DFT results

LaYSiO4CN2 in P21/c by r²SCAN+U ΔSCF, scaled to measurement -> estimated lowest 4f→5d absorption energy of Ce³⁺ 3.53 eV